Computed values

With GGA-PBEsol, we obtain for a (101̄0) slab of Sn₂ZnHf₆ in P6̄2m, hexagonal (19.8-Å-thick slab) an electron work function of 4.10 eV.

Calculations on a neutral indium vacancy in InAg₃Mg₄ in P4/mmm, tetragonal (vs. pure elements, 64 atoms/cell) with r2SCAN+SOC (remark: doubtful: it includes the strain energy of another functional's geometry) yield an E_f of 0.49 eV.